Simulation summary

Compound	System	Theory	Scissile W–F bond distance [Å]	Mayer bond order of the reaction's scissile W–F bond	Scissile Al–H bond distance [Å]	Mayer bond order of the reaction's scissile Al–H bond	W-H bond distance (bond that forms during the reaction) [Å]	W-H MBO (bond formed on reaction)
pre-reaction complex of the gas-phase ligand exchange WH(O)F3 + AlH3 → WH2(O)F2 + AlH2F	singlet	ωB97X-D3(BJ)	1.84	1.09	1.79	0.31	1.85	0.62